Relaxed structures from a DFT study of Y on Cd's site in CdTe (F-43m)

They can include metastable forms and reference structures, such as a clean host or a free molecule. Learned potentials proposed many of the starting structures, and made any amorphous part.

A periodic cell (Cd127Te128Y, charge +1), relaxed in HSE06:
256
Lattice="-13.1276 13.1276 13.1276 13.1276 -13.1276 13.1276 13.1276 13.1276 -13.1276" pbc="T T T"
Cd 13.093 9.788 -9.788
Cd 9.789 13.095 -9.788
Te 8.205 8.205 -8.205
Te 14.779 8.189 -8.189
Te 11.487 11.487 -8.192
Te 8.188 14.779 -8.188
Cd 6.562 6.563 -6.563
Cd 13.123 6.551 -6.551
Cd 9.836 9.837 -6.55
Cd 6.55 13.123 -6.551
Te 8.208 4.926 -4.925
Te 14.77 4.918 -4.918
Te 4.925 8.208 -4.925
Te 11.488 8.204 -4.921
Te 8.204 11.488 -4.921
Te 4.918 14.771 -4.918
Cd 6.579 3.283 -3.283
Cd 13.125 3.28 -3.28
Cd 19.677 3.292 -3.292
Cd 3.283 6.579 -3.283
Cd 9.847 6.564 -3.279
Cd 16.406 6.565 -3.281
Cd 6.563 9.847 -3.28
Cd 13.126 9.844 -3.275
Cd 3.279 13.126 -3.279
Cd 9.843 13.126 -3.276
Cd 6.564 16.407 -3.28
Cd 3.291 19.677 -3.292
Te 1.704 1.704 -1.705
Te 4.939 4.939 -1.652
Te 8.211 1.642 -1.642
Te 14.767 1.64 -1.64
Te 21.318 1.641 -1.641
Te 11.487 4.924 -1.641
Te 18.047 4.924 -1.639
Te 1.642 8.212 -1.642
Te 8.209 8.21 -1.643
Te 14.768 8.204 -1.64
Te 4.923 11.488 -1.641
Te 11.487 11.488 -1.64
Te 1.64 14.768 -1.64
Te 8.204 14.769 -1.64
Te 4.923 18.048 -1.639
Te 1.64 21.319 -1.641
Y 0 0.002 0
Cd 6.588 0.001 0
Cd 13.127 0 0
Cd 19.666 0.001 0
Cd 3.339 3.34 0.034
Cd 9.852 3.285 0.002
Cd 16.402 3.284 -0.002
Cd 0 6.588 0.001
Cd 6.576 6.577 0.004
Cd 13.127 6.564 0
Cd 9.848 9.849 0.001
Cd 3.284 9.852 0.001
Cd 0 13.127 0
Cd 6.563 13.128 0
Cd 3.284 16.403 -0.002
Cd -0.001 19.667 0
Te 8.211 -1.642 1.642
Te 14.767 -1.64 1.64
Te 21.318 -1.639 1.642
Te 4.935 1.641 1.641
Te 11.487 1.64 1.64
Te 18.043 1.642 1.642
Te 1.641 4.936 1.641
Te 8.207 4.924 1.639
Te 14.767 4.923 1.641
Te -1.642 8.212 1.642
Te 4.924 8.207 1.639
Te 11.486 8.205 1.64
Te 1.64 11.487 1.64
Te 8.204 11.487 1.64
Te -1.641 14.768 1.64
Te 4.923 14.767 1.641
Te 1.642 18.044 1.642
Te -1.641 21.321 1.64
Te 1.703 -1.704 1.702
Te -1.705 1.705 1.703
Cd 6.578 -3.282 3.283
Cd 13.126 -3.279 3.28
Cd 19.677 -3.291 3.291
Cd 3.338 0.033 3.338
Cd 9.852 0.002 3.285
Cd 16.402 -0.002 3.284
Cd 0.034 3.338 3.339
Cd 6.578 3.292 3.292
Cd 13.128 3.279 3.279
Cd 19.676 3.283 3.283
Cd -3.282 6.578 3.283
Cd 3.291 6.578 3.291
Cd 9.848 6.565 3.281
Cd 16.408 6.563 3.279
Cd 6.564 9.849 3.281
Cd 13.129 9.843 3.275
Cd 0.002 9.852 3.285
Cd -3.28 13.126 3.279
Cd 3.279 13.129 3.279
Cd 9.843 13.13 3.275
Cd -0.002 16.403 3.284
Cd 6.562 16.409 3.279
Cd -3.291 19.678 3.291
Cd 3.282 19.677 3.283
Te 8.208 -4.925 4.925
Te 14.77 -4.918 4.918
Te 4.938 -1.65 4.939
Te 11.487 -1.641 4.923
Te 18.048 -1.639 4.924
Te 1.642 1.641 4.936
Te 8.207 1.64 4.924
Te 14.767 1.641 4.923
Te -1.651 4.939 4.939
Te 4.923 4.923 4.923
Te 11.484 4.918 4.918
Te 18.046 4.925 4.925
Te -4.925 8.208 4.925
Te 1.639 8.207 4.924
Te 8.202 8.203 4.92
Te 14.766 8.204 4.92
Te -1.641 11.488 4.923
Te 4.918 11.485 4.918
Te 11.485 11.486 4.916
Te -4.918 14.77 4.918
Te 1.64 14.768 4.923
Te 8.203 14.767 4.92
Te -1.64 18.049 4.923
Te 4.924 18.047 4.925
Cd 9.845 9.845 6.549
Cd 6.562 -6.562 6.562
Cd 13.122 -6.551 6.551
Cd 3.283 -3.282 6.579
Cd 9.846 -3.279 6.563
Cd 16.406 -3.28 6.564
Cd 0 0.001 6.588
Cd 6.577 0.005 6.577
Cd 13.127 0 6.564
Cd -3.283 3.283 6.578
Cd 3.291 3.292 6.578
Cd 9.848 3.281 6.565
Cd 16.407 3.279 6.563
Cd -6.563 6.562 6.562
Cd 0.004 6.577 6.577
Cd 6.565 6.566 6.566
Cd 13.131 6.551 6.551
Cd -3.279 9.847 6.563
Cd 3.28 9.849 6.565
Cd -6.551 13.123 6.551
Cd -0.001 13.128 6.564
Cd 6.55 13.132 6.551
Cd -3.281 16.407 6.564
Cd 3.278 16.408 6.563
Te 8.204 -8.205 8.204
Te 14.779 -8.188 8.188
Te 4.925 -4.925 8.208
Te 11.488 -4.92 8.204
Te 1.642 -1.642 8.212
Te 8.209 -1.643 8.21
Te 14.768 -1.64 8.204
Te -1.642 1.642 8.211
Te 4.924 1.64 8.208
Te 11.486 1.64 8.205
Te -4.926 4.925 8.209
Te 1.639 4.924 8.208
Te 8.202 4.92 8.203
Te 14.766 4.92 8.204
Te -8.205 8.205 8.205
Te -1.643 8.21 8.21
Te 4.919 8.203 8.203
Te 11.476 8.189 8.189
Te -4.921 11.488 8.204
Te 1.639 11.487 8.204
Te 8.188 11.477 8.189
Te -8.189 14.778 8.189
Te -1.64 14.769 8.204
Te 4.919 14.767 8.204
Cd 13.093 -9.787 9.787
Cd 9.836 -6.55 9.836
Cd 6.562 -3.279 9.847
Cd 13.125 -3.275 9.843
Cd 9.848 0.001 9.849
Cd 6.564 3.281 9.849
Cd 13.129 3.275 9.844
Cd 9.844 6.55 9.846
Cd -3.279 6.563 9.847
Cd 3.281 6.565 9.849
Cd -6.549 9.836 9.836
Cd 0.001 9.848 9.848
Cd 6.549 9.845 9.846
Cd 13.163 9.788 9.787
Cd -9.788 13.092 9.788
Cd -3.276 13.126 9.843
Cd 3.274 13.129 9.843
Cd 9.788 13.162 9.788
Cd 3.284 0.002 9.853
Cd 0.001 3.284 9.852
Te 11.425 11.425 11.423
Te 11.487 -8.192 11.487
Te 8.203 -4.921 11.488
Te 4.923 -1.641 11.488
Te 11.487 -1.64 11.488
Te 1.64 1.64 11.488
Te 8.204 1.64 11.487
Te -1.641 4.923 11.488
Te 4.918 4.919 11.485
Te 11.485 4.916 11.485
Te -4.921 8.204 11.489
Te 1.639 8.204 11.487
Te 8.19 8.191 11.478
Te -8.191 11.487 11.487
Te -1.641 11.488 11.488
Te 4.916 11.486 11.485
Cd 9.786 -9.787 13.092
Cd 6.55 -6.551 13.123
Cd 3.278 -3.279 13.126
Cd 9.843 -3.275 13.126
Cd 0 0 13.128
Cd 6.563 0 13.128
Cd -3.28 3.279 13.126
Cd 3.279 3.28 13.129
Cd 9.843 3.275 13.129
Cd -6.551 6.551 13.123
Cd 0 6.564 13.128
Cd 6.551 6.552 13.132
Cd -9.787 9.787 13.093
Cd -3.275 9.844 13.126
Cd 3.275 9.844 13.129
Cd 9.789 9.793 13.163
Te 8.188 -8.188 14.779
Te 4.917 -4.918 14.771
Te 1.64 -1.64 14.768
Te 8.204 -1.64 14.769
Te -1.641 1.64 14.768
Te 4.923 1.642 14.768
Te -4.918 4.918 14.77
Te 1.641 4.924 14.767
Te 8.204 4.921 14.767
Te -8.189 8.188 14.779
Te -1.64 8.204 14.769
Te 4.92 8.204 14.767
Cd 6.564 -3.281 16.407
Cd 3.284 -0.002 16.403
Cd -0.002 3.285 16.403
Cd 6.563 3.28 16.408
Cd -3.281 6.565 16.407
Cd 3.279 6.563 16.408
Te 4.924 -1.64 18.048
Te 1.642 1.642 18.044
Te -1.64 4.924 18.048
Te 4.925 4.925 18.047
Cd 3.291 -3.292 19.677
Cd -0.001 0.001 19.667
Cd -3.292 3.291 19.677
Cd 3.283 3.282 19.676
Te 1.64 -1.64 21.318
Te -1.641 1.641 21.32

A periodic cell (Cd127Te128Y, charge +1), relaxed in DD-r2SCAN (13.3% exact exchange):
256
Lattice="-13.0835 13.0835 13.0835 13.0835 -13.0835 13.0835 13.0835 13.0835 -13.0835" pbc="T T T"
Cd 13.05 9.753 -9.753
Cd 9.752 13.051 -9.753
Te 8.178 8.178 -8.178
Te 14.73 8.159 -8.159
Te 11.448 11.449 -8.165
Te 8.159 14.731 -8.159
Cd 6.541 6.541 -6.541
Cd 13.079 6.528 -6.528
Cd 9.803 9.804 -6.528
Cd 6.527 13.079 -6.528
Te 8.181 4.91 -4.91
Te 14.721 4.901 -4.901
Te 4.909 8.182 -4.91
Te 11.45 8.176 -4.904
Te 8.176 11.45 -4.904
Te 4.9 14.722 -4.901
Cd 6.558 3.272 -3.273
Cd 13.082 3.268 -3.268
Cd 19.611 3.28 -3.28
Cd 9.814 6.541 -3.268
Cd 16.351 6.542 -3.269
Cd 3.272 6.558 -3.272
Cd 6.541 9.814 -3.268
Cd 13.082 9.81 -3.264
Cd 3.268 13.082 -3.268
Cd 9.81 13.082 -3.264
Cd 6.542 16.352 -3.269
Cd 3.279 19.611 -3.28
Te 1.702 1.702 -1.702
Te 8.184 1.637 -1.637
Te 14.718 1.634 -1.634
Te 21.248 1.635 -1.635
Te 4.924 4.924 -1.647
Te 11.449 4.907 -1.636
Te 17.987 4.907 -1.633
Te 1.637 8.184 -1.637
Te 8.182 8.183 -1.638
Te 14.719 8.177 -1.634
Te 4.906 11.449 -1.636
Te 11.449 11.449 -1.635
Te 1.634 14.718 -1.635
Te 8.176 14.719 -1.634
Te 4.907 17.988 -1.633
Te 1.634 21.248 -1.635
Y 0 0 0
Cd 6.566 0 0
Cd 13.083 0 0
Cd 19.6 0 0
Cd 3.33 3.331 0.033
Cd 9.819 3.273 0.002
Cd 16.347 3.273 -0.002
Cd 13.083 6.542 0
Cd 0 6.566 0
Cd 6.555 6.556 0.004
Cd 3.273 9.819 0.001
Cd 9.815 9.816 0.001
Cd 0 13.084 0
Cd 6.541 13.084 0
Cd 3.273 16.348 -0.002
Cd -0.001 19.601 0
Te 8.184 -1.637 1.637
Te 14.718 -1.634 1.634
Te 21.248 -1.635 1.635
Te 4.918 1.635 1.635
Te 11.448 1.634 1.634
Te 17.983 1.637 1.637
Te 1.634 4.919 1.635
Te 8.179 4.907 1.633
Te 14.717 4.907 1.636
Te -1.637 8.184 1.637
Te 4.907 8.179 1.633
Te 11.447 8.177 1.634
Te 1.634 11.449 1.634
Te 8.176 11.448 1.634
Te -1.635 14.718 1.634
Te 4.906 14.718 1.636
Te 1.637 17.983 1.637
Te -1.635 21.248 1.635
Te 1.702 -1.702 1.702
Te -1.703 1.702 1.702
Cd 6.558 -3.272 3.273
Cd 13.082 -3.268 3.268
Cd 19.611 -3.28 3.28
Cd 3.33 0.033 3.331
Cd 9.819 0.002 3.273
Cd 16.347 -0.002 3.273
Cd 0.032 3.331 3.331
Cd 6.555 3.28 3.28
Cd 13.085 3.268 3.268
Cd 19.609 3.272 3.272
Cd 9.815 6.542 3.269
Cd 16.352 6.541 3.268
Cd -3.273 6.558 3.272
Cd 3.279 6.556 3.28
Cd 0.001 9.819 3.273
Cd 6.542 9.815 3.269
Cd 13.085 9.81 3.264
Cd -3.268 13.082 3.268
Cd 3.268 13.085 3.268
Cd 9.81 13.085 3.264
Cd -0.002 16.348 3.273
Cd 6.541 16.353 3.268
Cd -3.28 19.612 3.28
Cd 3.272 19.609 3.272
Te 8.181 -4.91 4.91
Te 14.721 -4.901 4.901
Te 4.924 -1.647 4.924
Te 11.449 -1.636 4.907
Te 17.987 -1.633 4.907
Te 1.634 1.635 4.919
Te 8.179 1.633 4.907
Te 14.717 1.636 4.907
Te -1.648 4.924 4.924
Te 4.905 4.905 4.905
Te 11.445 4.901 4.901
Te 17.985 4.91 4.91
Te -4.91 8.182 4.91
Te 1.633 8.179 4.907
Te 8.173 8.174 4.902
Te 14.716 8.176 4.904
Te -1.636 11.45 4.907
Te 4.9 11.445 4.9
Te 11.446 11.446 4.899
Te -4.901 14.722 4.901
Te 1.635 14.718 4.907
Te 8.176 14.717 4.904
Te -1.634 17.988 4.907
Te 4.909 17.985 4.91
Cd 6.541 -6.541 6.541
Cd 13.079 -6.527 6.528
Cd 9.814 -3.268 6.541
Cd 16.351 -3.269 6.542
Cd 13.083 0 6.542
Cd 9.815 3.269 6.542
Cd 16.352 3.268 6.541
Cd -6.542 6.541 6.541
Cd 6.542 6.542 6.542
Cd 13.087 6.528 6.527
Cd -3.269 9.815 6.541
Cd 3.269 9.815 6.542
Cd 9.811 9.811 6.526
Cd -6.528 13.079 6.528
Cd 0 13.084 6.542
Cd 6.527 13.088 6.527
Cd -3.269 16.352 6.542
Cd 3.268 16.352 6.541
Cd 3.272 -3.272 6.558
Cd 0 0 6.566
Cd 6.555 0.004 6.556
Cd -3.273 3.273 6.558
Cd 3.279 3.28 6.555
Cd 0.004 6.556 6.556
Te 8.178 -8.178 8.178
Te 14.73 -8.159 8.159
Te 4.909 -4.91 8.182
Te 11.45 -4.904 8.177
Te 1.637 -1.637 8.184
Te 8.182 -1.638 8.183
Te 14.719 -1.634 8.177
Te -1.637 1.637 8.184
Te 4.906 1.633 8.179
Te 11.447 1.634 8.177
Te -4.91 4.91 8.182
Te 1.633 4.907 8.179
Te 8.173 4.902 8.174
Te 14.716 4.904 8.176
Te -8.179 8.178 8.178
Te -1.639 8.183 8.183
Te 4.901 8.174 8.174
Te 11.436 8.159 8.159
Te 1.634 11.448 8.177
Te 8.159 11.436 8.159
Te -4.905 11.45 8.176
Te -8.16 14.731 8.159
Te -1.635 14.719 8.177
Te 4.904 14.717 8.176
Cd 13.05 -9.753 9.753
Cd 9.803 -6.528 9.804
Cd 6.541 -3.268 9.815
Cd 13.082 -3.264 9.81
Cd 3.273 0.002 9.819
Cd 9.815 0.002 9.816
Cd 0.001 3.273 9.819
Cd 6.542 3.269 9.815
Cd 13.085 3.264 9.81
Cd -3.269 6.541 9.814
Cd 3.268 6.542 9.815
Cd 9.811 6.526 9.811
Cd -6.528 9.804 9.804
Cd 0.001 9.816 9.815
Cd 6.525 9.811 9.811
Cd 13.116 9.753 9.753
Cd -9.753 13.05 9.753
Cd -3.265 13.082 9.81
Cd 3.264 13.085 9.81
Cd 9.752 13.116 9.753
Te 11.448 -8.165 11.449
Te 4.906 -1.636 11.449
Te 11.449 -1.635 11.449
Te 1.634 1.635 11.449
Te 8.176 1.634 11.448
Te -1.636 4.907 11.449
Te 4.9 4.901 11.445
Te 11.446 4.9 11.446
Te 1.634 8.177 11.448
Te 8.159 8.16 11.436
Te -8.165 11.449 11.449
Te -1.635 11.449 11.449
Te 4.899 11.447 11.446
Te 11.381 11.381 11.381
Te 8.176 -4.904 11.45
Te -4.905 8.177 11.45
Cd 9.752 -9.753 13.05
Cd 6.527 -6.528 13.079
Cd 3.267 -3.268 13.082
Cd 9.81 -3.264 13.082
Cd 0 0 13.084
Cd 6.541 0 13.083
Cd -3.268 3.268 13.082
Cd 3.267 3.268 13.085
Cd 9.81 3.264 13.085
Cd -6.528 6.528 13.079
Cd 0 6.542 13.084
Cd 6.527 6.528 13.088
Cd -9.753 9.753 13.05
Cd -3.265 9.81 13.082
Cd 3.264 9.81 13.085
Cd 9.753 9.753 13.117
Te 8.159 -8.159 14.731
Te 4.9 -4.901 14.722
Te 1.634 -1.634 14.718
Te 8.176 -1.634 14.719
Te -1.635 1.634 14.718
Te 4.906 1.636 14.718
Te -4.901 4.901 14.722
Te 1.635 4.907 14.718
Te 8.176 4.904 14.717
Te -8.16 8.159 14.731
Te -1.635 8.177 14.719
Te 4.904 8.177 14.717
Cd 3.273 -0.002 16.348
Cd -0.002 3.273 16.348
Cd 6.542 -3.269 16.352
Cd 6.541 3.268 16.352
Cd -3.269 6.542 16.352
Cd 3.268 6.541 16.353
Te 4.907 -1.633 17.988
Te 1.637 1.637 17.983
Te -1.634 4.907 17.988
Te 4.909 4.91 17.985
Cd 3.279 -3.28 19.611
Cd -0.001 0 19.601
Cd -3.28 3.28 19.611
Cd 3.272 3.272 19.609
Te 1.634 -1.635 21.248
Te -1.635 1.635 21.248

A periodic cell (Cd127Te128Y, charge +1), relaxed in r2SCAN:
256
Lattice="-13.1149 13.1149 13.1149 13.1149 -13.1149 13.1149 13.1149 13.1149 -13.1149" pbc="T T T"
Cd 13.082 9.777 -9.777
Cd 9.777 13.082 -9.777
Te 8.197 8.197 -8.197
Te 14.766 8.179 -8.179
Te 11.476 11.476 -8.184
Te 8.179 14.766 -8.179
Cd 6.556 6.557 -6.557
Cd 13.11 6.543 -6.544
Cd 9.827 9.827 -6.544
Cd 6.543 13.11 -6.544
Te 8.201 4.921 -4.921
Te 14.756 4.913 -4.913
Te 4.921 8.201 -4.921
Te 11.477 8.196 -4.916
Te 8.196 11.478 -4.916
Te 4.912 14.757 -4.913
Cd 6.573 3.28 -3.28
Cd 13.113 3.276 -3.276
Cd 19.658 3.287 -3.287
Cd 3.279 6.574 -3.28
Cd 9.837 6.557 -3.276
Cd 16.391 6.558 -3.277
Cd 6.556 9.838 -3.276
Cd 13.113 9.834 -3.272
Cd 3.276 13.113 -3.276
Cd 9.833 13.113 -3.272
Cd 6.558 16.391 -3.277
Cd 3.287 19.659 -3.288
Te 1.704 1.704 -1.704
Te 4.935 4.936 -1.651
Te 8.204 1.641 -1.641
Te 14.753 1.638 -1.638
Te 21.298 1.639 -1.639
Te 11.476 4.919 -1.64
Te 18.03 4.919 -1.637
Te 1.64 8.204 -1.641
Te 8.202 8.202 -1.642
Te 14.754 8.196 -1.638
Te 4.918 11.477 -1.64
Te 11.476 11.476 -1.639
Te 1.638 14.753 -1.639
Te 8.196 14.755 -1.638
Te 4.918 18.031 -1.638
Te 1.638 21.299 -1.639
Y -0.001 0 0
Cd 6.582 0 0
Cd 13.115 0 0
Cd 19.647 0 0
Cd 3.337 3.338 0.033
Cd 9.843 3.281 0.002
Cd 16.386 3.281 -0.002
Cd -0.001 6.582 0
Cd 6.571 6.571 0.005
Cd 13.114 6.557 0
Cd 3.281 9.843 0.002
Cd 9.838 9.839 0.001
Cd 0 13.115 0
Cd 6.557 13.115 0
Cd 3.281 16.387 -0.002
Cd 0 19.647 0
Te 8.204 -1.641 1.641
Te 14.753 -1.638 1.638
Te 21.298 -1.639 1.639
Te 4.93 1.639 1.639
Te 11.476 1.638 1.638
Te 18.025 1.641 1.641
Te 1.638 4.931 1.639
Te 8.198 4.919 1.637
Te 14.753 4.919 1.64
Te -1.641 8.204 1.641
Te 4.918 8.199 1.637
Te 11.475 8.196 1.638
Te 1.638 11.477 1.638
Te 8.196 11.475 1.638
Te -1.639 14.754 1.638
Te 4.918 14.753 1.64
Te 1.641 18.026 1.641
Te -1.639 21.299 1.639
Te 1.704 -1.705 1.704
Te -1.705 1.704 1.705
Cd 6.573 -3.28 3.28
Cd 13.113 -3.276 3.276
Cd 19.658 -3.288 3.287
Cd 3.337 0.033 3.337
Cd 9.843 0.002 3.281
Cd 16.386 -0.002 3.281
Cd 0.032 3.337 3.338
Cd 6.57 3.287 3.287
Cd 13.116 3.276 3.276
Cd 19.656 3.28 3.28
Cd -3.28 6.574 3.28
Cd 3.287 6.571 3.287
Cd 9.838 6.558 3.277
Cd 16.392 6.557 3.276
Cd 0.001 9.843 3.281
Cd 6.558 9.839 3.277
Cd 13.116 9.834 3.272
Cd -3.276 13.114 3.276
Cd 3.276 13.117 3.276
Cd 9.833 13.117 3.272
Cd -0.002 16.387 3.281
Cd 6.557 16.392 3.276
Cd -3.288 19.659 3.287
Cd 3.28 19.656 3.28
Te 8.201 -4.921 4.921
Te 14.756 -4.913 4.913
Te 4.935 -1.651 4.936
Te 11.477 -1.64 4.919
Te 18.031 -1.637 4.919
Te 1.638 1.639 4.931
Te 8.198 1.637 4.919
Te 14.753 1.64 4.919
Te -1.652 4.936 4.936
Te 4.917 4.917 4.917
Te 11.473 4.913 4.912
Te 18.028 4.921 4.921
Te -4.922 8.201 4.921
Te 1.637 8.199 4.919
Te 8.193 8.194 4.914
Te 14.752 8.196 4.916
Te -1.64 11.477 4.919
Te 4.912 11.473 4.913
Te 11.474 11.474 4.911
Te -4.913 14.757 4.913
Te 1.639 14.753 4.919
Te 8.196 14.752 4.916
Te -1.638 18.031 4.919
Te 4.921 18.029 4.921
Cd 13.11 -6.544 6.544
Cd 13.119 6.544 6.543
Cd 9.834 9.835 6.541
Cd -6.544 13.111 6.544
Cd 6.543 13.119 6.544
Cd 6.557 -6.557 6.557
Cd 3.28 -3.28 6.573
Cd 9.837 -3.276 6.557
Cd 16.39 -3.277 6.558
Cd -0.001 0 6.582
Cd 6.571 0.005 6.571
Cd 13.114 0 6.557
Cd -3.28 3.28 6.573
Cd 3.287 3.288 6.571
Cd 9.838 3.277 6.558
Cd 16.392 3.276 6.557
Cd -6.557 6.557 6.557
Cd 0.004 6.572 6.571
Cd 6.557 6.558 6.558
Cd -3.276 9.838 6.557
Cd 3.277 9.839 6.558
Cd 0 13.115 6.557
Cd -3.278 16.391 6.558
Cd 3.276 16.392 6.557
Te 8.197 -8.198 8.198
Te 14.765 -8.179 8.179
Te 4.921 -4.921 8.201
Te 11.477 -4.916 8.196
Te 1.64 -1.641 8.204
Te 8.202 -1.642 8.202
Te 14.754 -1.638 8.196
Te -1.641 1.641 8.204
Te 4.918 1.637 8.199
Te 11.475 1.638 8.196
Te -4.922 4.922 8.201
Te 1.637 4.919 8.199
Te 8.193 4.914 8.193
Te 14.752 4.916 8.196
Te -8.198 8.198 8.197
Te -1.642 8.203 8.202
Te 4.913 8.194 8.193
Te 11.463 8.179 8.179
Te -4.916 11.478 8.196
Te 1.638 11.475 8.196
Te 8.179 11.464 8.179
Te -8.18 14.766 8.179
Te -1.638 14.755 8.196
Te 4.916 14.752 8.196
Cd 13.082 -9.777 9.777
Cd 9.827 -6.544 9.827
Cd 6.556 -3.276 9.838
Cd 13.113 -3.272 9.833
Cd 3.281 0.002 9.843
Cd 9.838 0.002 9.839
Cd 0.001 3.281 9.843
Cd 6.557 3.277 9.839
Cd 13.116 3.272 9.833
Cd 9.834 6.541 9.835
Cd -3.276 6.557 9.838
Cd 3.277 6.558 9.839
Cd -6.544 9.828 9.827
Cd 0.001 9.839 9.839
Cd 6.541 9.835 9.835
Cd 13.147 9.777 9.777
Cd -9.778 13.082 9.778
Cd -3.272 13.113 9.834
Cd 3.272 13.117 9.834
Cd 9.777 13.147 9.777
Te 11.41 11.41 11.411
Te 11.476 -8.184 11.476
Te 8.196 -4.916 11.478
Te 4.918 -1.64 11.477
Te 11.476 -1.638 11.476
Te 1.638 1.639 11.476
Te 8.196 1.638 11.475
Te -1.64 4.919 11.477
Te 4.912 4.913 11.473
Te 11.473 4.911 11.474
Te -4.916 8.196 11.477
Te 1.638 8.196 11.475
Te 8.179 8.179 11.464
Te -8.184 11.476 11.476
Te -1.639 11.476 11.476
Te 4.91 11.474 11.474
Cd 9.777 -9.777 13.082
Cd 6.543 -6.543 13.11
Cd 3.276 -3.276 13.113
Cd 9.833 -3.272 13.113
Cd 0 0 13.115
Cd 6.557 0 13.115
Cd -3.276 3.276 13.113
Cd 3.275 3.276 13.116
Cd 9.833 3.272 13.116
Cd -6.544 6.544 13.11
Cd 6.543 6.543 13.119
Cd 0 6.558 13.115
Cd -9.778 9.777 13.082
Cd -3.272 9.834 13.113
Cd 3.271 9.834 13.117
Cd 9.777 9.777 13.148
Te 8.179 -8.179 14.766
Te 4.912 -4.912 14.757
Te 1.638 -1.638 14.753
Te 8.196 -1.638 14.754
Te -1.639 1.639 14.753
Te 4.918 1.64 14.753
Te -4.913 4.913 14.757
Te 1.639 4.919 14.753
Te 8.196 4.916 14.752
Te -8.179 8.179 14.766
Te -1.638 8.196 14.754
Te 4.915 8.196 14.752
Cd 6.558 -3.277 16.391
Cd 3.281 -0.002 16.387
Cd -0.002 3.281 16.387
Cd 6.556 3.276 16.392
Cd -3.277 6.558 16.391
Cd 3.276 6.557 16.392
Te 4.918 -1.637 18.031
Te 1.64 1.641 18.025
Te -1.638 4.919 18.031
Te 4.921 4.921 18.029
Cd -0.001 0 19.647
Cd 3.287 -3.287 19.659
Cd -3.288 3.287 19.659
Cd 3.279 3.28 19.656
Te 1.638 -1.638 21.299
Te -1.639 1.639 21.299
